DFT results

The (112) surface of Nb3Pd (Cmmm) was studied in DFT (r2SCAN), where its work function φ equals 4.47 eV.

Within DFT (r2SCAN), a tetragonal BeTa₂(332) slab (I4/mcm) is found to have a work function φ of 4.37 eV.

Within r²SCAN+rVV10, an orthorhombic Sn₂Th(131) slab (Cmcm) is found to have a work function φ of 3.89 eV.

Within DFT (r2SCAN), an orthorhombic Rh₄La₃P₄(103) slab (Immm) is found to have a work function φ of 2.92 eV.

a tetragonal AgLaSb₂(102) slab (P4/nmm) was studied in DFT (r2SCAN), where its work function φ equals 3.84 eV.

a monoclinic SnTe₃(101̄) slab (P2₁/m) was studied in r²SCAN+rVV10, where its work function φ equals 4.11 eV.

Within r²SCAN+rVV10, an orthorhombic AuZr(101) slab (Cmcm) is found to have a work function φ of 4.25 eV.

Within DFT (r2SCAN), a monoclinic Zr₄HfC₄(101) slab (C2/m) is found to have a work function φ of 3.28 eV.

an orthorhombic AuLi₆(110) slab (Cmcm) was studied in DFT (r2SCAN), where its work function φ equals 2.75 eV.

Within DFT (r2SCAN), an orthorhombic CrHfB₄(131) slab (Cmmm) is found to have a work function φ of 4.61 eV.

a rhombohedral ZrLuN₂(101̄4) slab (R3̄m) was studied in DFT (r2SCAN), where its work function φ equals 1.85 eV.

Within DFT (r2SCAN), an orthorhombic Sc₂GeAs(111) slab (Cmcm) is found to have a work function φ of 4.05 eV.

a tetragonal Rh₂SrAs₂(103) slab (I4/mmm) was studied in DFT (r2SCAN), where its work function φ equals 3.90 eV.

Within DFT-PBEsol, a cubic Ru₃Ge₇(211) slab (Im3̄m) is found to have a work function φ of 4.54 eV.

The (112) surface of BaAg2Sn2 (I4/mmm) was studied in r²SCAN+rVV10, where its work function φ equals 3.96 eV.

Within DFT (r2SCAN), a tetragonal Cu₆Ca₂P₅(107) slab (I4/mmm) is found to have a work function φ of 4.17 eV.

Within DFT-PBEsol, a tetragonal Al₃La₄O₁₀(101) slab (I4/mmm) is found to have a work function φ of 2.53 eV.

Within DFT (r2SCAN), the (201) surface of CaPr2Sn2 (P4/mbm) is found to have a work function φ of 3.43 eV.

a rock-salt LaO(100) slab was studied in DFT (r2SCAN), where its work function φ equals 2.47 eV.

an orthorhombic W₂TiGe₆(021) slab (C222) was studied in DFT (r2SCAN), where its work function φ equals 4.74 eV.

Within r²SCAN+rVV10, a hexagonal TiBaSe₃(213̄0) slab (P6₃/mmc) is found to have a work function φ of 4.82 eV.

Within r²SCAN+rVV10, an orthorhombic Hg₂Y₅Te₂(100) slab (Cmce) is found to have a work function φ of 3.56 eV.

Within DFT-PBEsol, a cubic MnU(211) slab (Fd3̄m) is found to have a work function φ of 3.68 eV.

Within DFT (r2SCAN), a rhombohedral Fe₃Zr(101̄4) slab (R3̄m) is found to have a work function φ of 3.53 eV.